DFT results

According to PBE+D3(BJ), a freestanding sheet of ScInSTe2 (2L, parallel, top-layer S over bottom-layer Te) has a lattice parameter a of 4.038 Å, an average distance from each atom to its closest neighbor of 2.750 Å, a geometric thickness (center to center of the outermost atoms) of 16.77 Å and a distance between the centres of the two layers of 10.20 Å.